DFT results

Q: What does HSE06@PBE give for cubic CsPbF3 in Pm-3m?
A: The calculated direct band gap is 3.320 eV.

Q: What does PBE0@PBE give for diamond (C)?
A: The calculated direct band gap is 7.625 eV.
Measurements on it find a smallest direct gap of 7.4 eV (diamond, single crystal, 300 K, type IIa, optical).